DFT results

[r²SCAN] U2SbN2 (#139): exothermicity of the reaction with ice = 1.19 eV per molecule
[r²SCAN] UPtAs (P63/mmc): exothermicity of the reaction with ice = 1.81 eV per molecule
[r²SCAN] SrZrO3 (Imma): exothermicity of the reaction with ice = 0.08 eV per molecule
[r²SCAN] U2PN2 (P-3m1): exothermicity of the reaction with ice = 1.11 eV per molecule